Computed values

cubic Si (Fd3̄m), Na interstitial at the 90° Shockley partial dislocation, Burgers vector 1/6⟨112⟩, line along ⟨110⟩, glide plane (111), core structure: glide set, with the double-period reconstruction, one defect per 15.4 Å of line by r2SCAN => nearest-neighbour distance of Na in the bulk, charge state +1 2.51 angstrom, Löwdin partial charge of Na in the bulk for the +1 charge state 0.76 e
(0001)-oriented InN with a surface that is 2×2 reconstructed with N adatoms and otherwise covered by adsorbed hydrogen, reaction C2H5* + H* → C2H6(g) (recombinative desorption) at an adatom and the nearest rest atom (N-C2H5 and In-H), 1.30 nm² surface cell by rev-vdW-DF2//r²SCAN+rVV10 (remark: not checked against measurements; a structure isn't fully relaxed) => reaction energy with products at infinite separation 1.60 eV, desorption energy of the gas-phase product 0.27 eV
TiN(100) with H in subsurface interstitial sites, 1.4 H/nm², most stable site at a depth of 2.15–4.3 Å by BEEF-vdW on rescaled rev-vdW-DF2 geometries (remark: the same calculation in rev-vdW-DF2 missed its lab check on pure metals) => dissolution energy of hydrogen (reference: 0.5 H₂ gas, negative means exothermic) 2.48 eV
a-InGaO (In:Ga = 2:1), O atom (bonded to 3 In and 1 Ga; to 3 In without the defect; 3.60 Å from the defect) at an O vacancy holding one H (charge -1; as H on metal; the missing O was bonded to 2 In and 1 Ga; nearest metals Ga at 1.6 Å, In at 1.9 Å, In at 2.4 Å, In at 3.1 Å and Ga at 3.1 Å) by HSE06 on r²SCAN geometries (remark: such values missed their lab check; a learned potential made the glass; metals trap two of the electrons, and in HSE06 such forms are almost never as stable as charge +1) => nuclear quadrupole coupling constant C_Q of ¹⁷O 2.50 MHz
Me-amd adsorbed on Si-terminated NiSi2(111) precovered with 5.2 Cl per nm², 1.15 nm² cell, Me-amd: N,N'-dimethylacetamidinate by rev-vdW-DF2 => net charge of the adsorbed species by Bader analysis -0.78 e, change in surface work function after adsorption -1.12 eV, largest harmonic frequency of the adsorbed species 3085 cm^-1
clean RuO₂(110) surface, ordered monolayer of the phosphonic acid C18H39O3P (R-PO(OH)2 → RPO3H* + H*, R = octadecyl, H* on a surface anion), surface density 2.55 molecules per nm², 1 in each cell by optB88-vdW on rev-vdW-DF2 geometries (remark: this kind of calculation missed its lab check; r2SCAN+rVV10's magnetism here may be an artefact; such changes were mostly too negative; noisy by about 0.05 eV; without spin, though the layer may be magnetic) => work function change upon coating -0.71 eV
bulk solid AlF₃ (R-3c), etch reaction AlF3(s) + 2 iPrOH(g) → AlF(OiPr)2(g) + 2 HF(g) by rev-vdW-DF2//r²SCAN+rVV10 (remark: only r2SCAN+rVV10 has a lab check's verdict) => net reaction energy per atom removed 3.75 eV
glassy InGaZnO₄, reaction In-O + NH3 → In-NH2 + H-O of one molecule with one In-O bond, at one 2.09 Å bond chosen for a low-lying TS, where the attacked In has 5 O neighbors and the leaving O has 1 Zn and 2 In, at 93° and 132° to the bond by r²SCAN+rVV10 (remark: a learned potential made the glass; other bonds change too; rough, as the saddle's unstable mode wasn't resolved; includes a lasting rearrangement of the glass; a higher saddle may lie on the way) => zero-point energy correction to the transition-state energy relative to the free gas and the empty glass 0.04 eV
hexagonal Ti₂AlC (titanium aluminum carbide) (P6₃/mmc), diffusion of interstitial argon, on the way Ar takes a site of Al and pushes that atom out, at the highest saddle for diffusion within the (001) plane, Ar next to 2 Ti and 3 Al, host Al displaced off the lattice sites by r2SCAN => minimum Ar-Ti distance 2.51 angstrom, minimum Ar-Al distance 2.87 angstrom, distance from Ar to the nearest ideal Al lattice site (vacant) 0.89 angstrom
Ir (Fm-3m), cleavage through a sheet of As on Ir sites in the (111) plane, 3.91 As per nm² or 1 per 4 primitive cells of the plane, neutral cell, cut between atomic planes 2.22 Å apart, with As in the crystal before cleaving by r2SCAN => Bader charge on As 0.48 e, minimum As-Ir distance 2.718 angstrom, sheet-normal dilatation 0.06 angstrom
interstitial N in a stack of monoclinic HfO2(010) between Mo(110) electrodes with 5.6 more O per nm², in monoclinic HfO₂, 10.3 Å from the outermost electrode plane at interface 2, 9.4×10¹³ cm⁻² by r2SCAN (remark: one site in one model; only one void was searched; not checked against measurements) => formation energy with EF at the electrode Fermi level, relative to N₂ molecules 3.30 eV
substitutional Ni at a top-layer Si site of the Si/Ti-terminated Ti₅Si₃(0001) surface by rev-vdW-DF2 => vertical position of Ni above the clean surface's outermost atoms -0.27 angstrom, off-centre displacement of the nickel atom 0.27 angstrom, d_min(Ni–Ti) 2.38 angstrom, d_min(Ni–Si) 2.83 angstrom, Ni Bader charge -1.21 e, maximum relaxation distance of any host atom 0.25 angstrom
gaseous SiF3OC(CH3)(O) by ωB97X-D3(BJ) => dipole moment 3.17 D
cleavage of (CH₃)₂NNH₂* into CH₃N(CH₂)NH₂* and H* on the (0001) face of ruthenium predosed with 3.1 Me-amd per square nanometre, 1.59 nm² cell, Me-amd: N,N'-dimethylacetamidinate by r²SCAN+rVV10//rev-vdW-DF2 (remark: the same calculation in rev-vdW-DF2 missed its lab check on clean surfaces' barriers) => Ea from the adsorbed reactant 0.55 eV
a-InZnO (In:Zn = 1:5), O atom (bonded to 1 In and 4 Zn; 3.49 Å from the defect) at interstitial H (charge +1; as a hydroxyl; nearest metals Zn at 2.2 Å, Zn at 2.3 Å, Zn at 2.5 Å, Zn at 2.8 Å and Zn at 2.9 Å) by HSE06 on r²SCAN geometries (remark: such values missed their lab check; a learned potential made the glass; the sign means little, as η is near 1) => nuclear quadrupole coupling constant C_Q of ¹⁷O -3.03 MHz
4H-SiC(0001) surface with each topmost Si atom terminated by one H atom, etch step (*C)3Si• + BCl3(g) → (*C)3SiCl + BCl2(g) (the dangling bond taking Cl from BCl3), 0.98 nm² surface cell by RPBE//r²SCAN+rVV10 (remark: not checked against measurements; on the hexagonally stacked one of this polytype's two terraces) => initial-state adsorption energy Ead (negative for binding) 0.13 eV, E_rxn (non-interacting products minus non-interacting reactants) 0.57 eV, ΔE (separated reactants → adsorbed products) 0.70 eV, desorption energy E_des of the volatile product -0.12 eV